First-principles data

Ni2Al3 (space group P-3m1), vacancy-mediated vanadium diffusion, substitutional on the Al site, paired with V_Al by r2SCAN (remark: not checked against measurements; an upper bound; activation energies built on it missed their lab check) => Em in the (001) plane 0.76 eV, Em (3D), upper bound 1.02 eV, maximum saddle-point energy of the dopant-moving jumps, with the lowest dopant–vacancy pair as zero 0.51 eV
H-covered Si(110) with one adatom bound to each topmost Si, etch step H2O2(g) → H2O (near the surface, with no covalent bond to it) + O (on the site's own Si and its neighbour H), with the surface's Si-H (the named bond) parted (the first reaction of H2O2 near the Si-H end group's bond of (*Si)(*SiH)2SiH), A_cell = 1.25 nm² by transition-state theory on rev-vdW-DF2//r2SCAN+rVV10 (remark: r2SCAN+rVV10 missed its lab check on barriers; another bond may react more easily) => log10(r/s⁻¹) for barrier crossing per vacant site from the gas at 1 Torr and 25 °C -3.5, log10(r/s⁻¹) for barrier crossing per vacant site from the gas at 1 Torr and 250 °C -0.6, log10(r/s⁻¹) for barrier crossing per vacant site from the gas at 1 Torr and 600 °C 1.2, base-10 logarithm of the first-order rate constant in s⁻¹ for reaction of the adsorbed reactant at 25 °C 2.6, base-10 logarithm of the first-order rate constant in s⁻¹ for reaction of the adsorbed reactant at 250 °C 6.6
Hf0.5Zr0.5O2:(La,P) in the polar Pca2₁ phase, on 3.12% and 3.12% of cation sites respectively, no applied stress, one SQS realization with cell contents Hf15Zr15LaPO64 by r2SCAN+rVV10 => average Born effective charge of La 4.32 e, average Born effective charge of Hf 5.24 e, average Born effective charge of Zr 5.32 e, average Born effective charge of P 4.11 e, average Born effective charge of O -2.61 e
palladium silicide (space group P-62m), vacancy-mediated La diffusion, Pd sublattice, paired with V_Pd, rich limits at the elemental references or the onset of spontaneous vacancy formation, other compounds not considered by optB86b-vdW on r2SCAN geometries (remark: the same calculation in r2SCAN missed its lab check; the whole cell distorts, so it may depend on the cell's size; diffusion in real samples may be far faster) => activation energy of diffusion with equilibrium vacancies, Pd-rich 2.42 eV, activation energy of diffusion with equilibrium vacancies, Si-rich 1.41 eV
In vacancy close to the interface between Al2O3 and the cation-terminated (001) surface of In0.5Ga0.5As, 3.3 Å into the In0.5Ga0.5As from interface 2, the lower cation-terminated (001) face of In0.5Ga0.5As against Al2O3, at a site bonded to 4 As, Fermi level at the VBM of In0.5Ga0.5As, against tetragonal In by HISS (remark: one site in one model; includes a wider rearrangement of the stack; the defect moves or rebonds away from this site; a hybrid's energy for a metal is a doubtful reference; not checked against measurements) => formation energy of the defect with charge q = 0 2.94 eV, formation energy of the defect with charge q = -1 2.96 eV
clean (110) facet of GaAs, etch step *AsH2 + *AsH → *As + AsH3(g) (AsH3 forming from AsH2 and a neighbouring AsH; once the site has reacted with 3 HF), A_cell = 1.35 nm² by HSE06-D3(BJ)//r2SCAN+rVV10 (remark: not checked against measurements; the initial surface may have a lower form; the product's form varies between like surfaces; the reference surface relaxed to a lower form) => reaction energy E_rxn with the separated products as the final state 1.62 eV, E(adsorbed products) − E(reactants), before desorption 0.42 eV
near-surface diffusion of atomic B into the W(110) slab, 1.8 B/nm², most stable site at depth ≤ 2.15 Å → most stable site at 2.15–4.3 Å depth by r2SCAN+rVV10 on rescaled rev-vdW-DF2 geometries (remark: not checked against measurements) => energy barrier for the entire pathway, neglecting zero-point vibrational energy 2.84 eV
vacuum-separated ZrO2 (101) slab containing 8 cation planes and constructed from the non-centrosymmetric orthorhombic structure (space group Pca2_1), c-axis polarization, per 37 Å² cell: 2 extra OH⁻ on the positive side, 2 extra H⁺ on the negative side by r2SCAN+rVV10 (remark: not checked against measurements; the bare film is only metastable; it may have no barrier to the lower form; sensitive to the arrangement of H; only metastable) => Δ(E_vac − E_VBM) relative to the bare film (bulk VBM, mean of the two faces) -1.23 eV
Mo(CO)2 adsorbed on the Mo(110) surface precovered with 11.6 × 10^14 C atoms/cm², slab cell with a surface area of 1.12 nm² by rev-vdW-DF2 (remark: the surface itself rearranges; the layer rearranges into a lower form than its reference; the layer has a lower arrangement that the search missed; the search may have missed a lower arrangement of the layer; may include a further rebuilding of the surface) => shortest Mo-Mo bond length at the adsorbate/surface interface 2.63 Å, minimum adsorbate–surface C–Mo distance 1.94 Å, minimum adsorbate–surface O–Mo distance 2.04 Å, longest intra-adsorbate Mo-C bond length 2.22 Å, d_Mo–O of the adsorbed species 2.22 Å, longest intra-adsorbate C-O bond length 1.33 Å
Br-modified Cu(111) (4.6 Br nm⁻² added to the bare surface), recoil ejection of CuBr from the surface, outward normal recoil on the CuBr moiety as a whole, bridging ligands shared with neighbours included, surface coordination 9 Cu-Cu/2 Br-Cu, Cu 2.02 Å down from the highest atom, 0.66 nm² surface cell, 0 K, 5.127 eV, one trajectory by r2SCAN molecular dynamics => E_kin,⊥(CuBr) at t = 234.66 fs 0.29 eV, E_kin,⊥(CuBr) at t = 342.28 fs 0.09 eV
(11-20)-oriented α-AlF3, ligand transfer F* + Hhfac → hfac* + HF, which hands hfac to a top Al atom (originally bonded to 5 F), 1.39 nm² slab cell by RPBE//r2SCAN+rVV10 (remark: r2SCAN+rVV10 missed its lab check on barriers) => barrier height measured from the adsorbed state 1.25 eV, TS energy relative to separated reactants 0.97 eV, activation energy of the reverse reaction, measured from the adsorbed products 0.37 eV
gaseous NiCl2(PH3), name: dichloro(phosphine)nickel by G0W0@ωB97X-D3(BJ)//ωB97X-D3(BJ) (remark: not checked against measurements) => binding energy of the occupied level numbered 25 from the HOMO, degenerate sets counted once 22.8 eV, binding energy of the occupied level numbered 26 from the HOMO, degenerate sets counted once 23.9 eV
a-GaZnO (Ga:Zn = 5:1), O atom (bonded to 3 Ga; 2.87 Å from the defect) at two interstitial H from a split H2 (charge 0; as one H on metal and a hydroxyl; the metals nearest to either H are Ga at 1.6 Å, Ga at 2.4 Å, Ga at 2.5 Å, Zn at 2.8 Å and Ga at 3.0 Å) by r2SCAN (remark: not checked against measurements; a learned potential made the glass; with the core hole its sign may differ) => initial-state O 1s core-level shift (CLS) from the mean O binding energy in the defect-free film 0.71 eV, initial-state O 1s core-level binding energy shift relative to the same atom in the defect-free structure -0.01 eV
monoclinic HfO2 (space group P21/c), Si on Hf's site next to Zr on Hf's site, charge -1, spin 1/2, about C1 symmetry by PBEsol on HSE06 geometries => sum of Hf atomic spin populations 0.06 electrons, sum of O atomic spin populations 0.37 electrons, sum of Si atomic spin populations 0.56 electrons, sum of Zr atomic spin populations 0.01 electrons
reaction SiCH3* → CH3* + Si* on Ni/Si-terminated NiSi(010) (axes b < a < c) by optB88-vdW//rev-vdW-DF2 (remark: the same calculation in rev-vdW-DF2 missed its lab check) => barrier height from the adsorbed reactant to the transition state 0.92 eV
decomposition of CH3CH(CH3)OH* to CH3C(CH3)OH* + H* over Ir(111) in the presence of coadsorbed cyclopentadienyl (Cp) at 1.9 nm⁻², slab cell with a surface area of 1.61 nm² by harmonic transition-state theory on rev-vdW-DF2 (remark: this method missed its lab check on clean surfaces' barriers; the layer has a lower arrangement that the search missed; any barrier to entering the layer is left out; may be too fast, as any rise to the separated fragments isn't counted) => log10(sr) at 300 °C, with sr the reactive sticking coefficient without blocking by the layer -3.9